{"formula": "2H-VS₂", "sg": "P6₃/mmc", "case": "two-dimensional crystal, 5 layers", "xc": "PBE+D3(BJ)", "density of states within about 0.2 eV of the Fermi energy [states/eV per atom]": 0.397, "near-E_F spin polarization [%]": -30.76, "maximum atom-resolved spin moment [μ_B]": 0.783}